TASK gives a Si vacancy near the interface of SiO2 on 4H-SiC(11-20) (2.3 Å into the 4H-SiC from interface 1) (remark: one site in one model; the defect moves or rebonds away from this site; a broken-symmetry spin state; the same calculation in HSE06 missed its lab check) a transition level above valence band of 4H-SiC (+1/0) of 1.69 eV and a transition level above valence band of 4H-SiC (0/-1) of 2.21 eV.